Within r2SCAN+rVV10, Li<sub>2</sub>(N<sub>2</sub>H<sub>4</sub>)(BH<sub>4</sub>)<sub>2</sub> (space group P2<sub>1</sub>2<sub>1</sub>2<sub>1</sub>) is found to have an electron m* (∥ b) of 1.5 m₀, an effective electron mass in the a direction of 1.7 m₀ and an effective electron mass in the c direction of 4.9 m₀.

Within HSE06, SrCaAsBr (space group R3m) is found to have a computed electronic band gap of 2.1 eV.

Within r²SCAN, Ba<sub>3</sub>PtAg intermetallic (space group Cmmm) is found to have a wavelength of the reflectance dip of 440 nm and a dip reflectance of 23 %.

Y<sub>2</sub>PdCu<sub>3</sub> intermetallic (space group Fmmm) was studied in r²SCAN, where its imaginary part of the interband dielectric function at 3 eV equals 11 and its imaginary part of the interband dielectric function at 5 eV equals 4.7.

Within r²SCAN, Sb-121 Moessbauer spectrometry of magnesium rhodium antimonide (Mg<sub>2</sub>Rh<sub>3</sub>Sb) (space group P-3m1) is found to have a Sb isomer shift relative to InSb of 3.45 mm/s, a Sb quadrupole interaction eQV_zz of 0.27 mm/s, a principal EFG component V<sub>zz</sub> at the Sb site of -0.62 ×10²¹ V/m² and a η<sub>Q</sub>(Sb) of 0.00.

Within r2SCAN+rVV10, SeOCl<sub>2</sub> (space group P2<sub>1</sub>/c) is found to have an electron density-of-states effective mass of 1.8 m₀, an effective density of states in the conduction band at 300 K of 6.2e+19 cm⁻³, a CB1–CB2 separation of 0.00 eV, an effective mass of holes of 5.7 m₀, a m<sub>dh</sub>* of 12 m₀ and an effective density of states in the valence band at 300 K of 1.1e+21 cm⁻³.

Within r²SCAN, NiIr<sub>5</sub>Zn<sub>6</sub> intermetallic (space group Cmmm) is found to have a spectral reflectance R(λ) at 450 nm of 48 %, a spectral reflectance R(λ) at 550 nm of 47 %, a spectral reflectance R(λ) at 633 nm of 52 % and a spectral reflectance R(λ) at 650 nm of 53 %.

Within r2SCAN+SOC, C<sub>3</sub>H<sub>7</sub>N<sub>2</sub>NaO<sub>5</sub> (space group P2<sub>1</sub>2<sub>1</sub>2<sub>1</sub>) is found to have a valence-band spin splitting Δ<sub>v</sub> of 0.00 meV and a spin splitting of the conduction band of 0.00 meV.